At the TASK level, an O vacancy near the interface of SiO2 on Si(111) (2.5 Å into the amorphous SiO2 from interface 2, at a site bonded to 2 Si) (remark: one site in one model; shallow levels aren't counted) shows a most stable charge state over the full Si bandgap of 0.00 e.

At the TASK level, an O vacancy near the interface of La-doped HfO2/SiO2 on Si(001) (0.2 Å into the amorphous HfO2 from interface 2, the first interface of SiO2 with HfO2) (remark: one site in one model; shallow levels aren't counted; includes a wider rearrangement of the stack; a lower structure may be missing) shows a most stable charge state over the full Si bandgap of 2 e.

According to hybrid DFT (HSE06), a regular Si-Si bond with added NH near the interface of Si4O5N2 on Si(001) (depth in Si = 1.0 Å, relative to interface 1) (remark: one site in one model; shallow levels aren't counted; a lower structure may be missing) has a most stable charge state over the full Si bandgap of 0.00 e.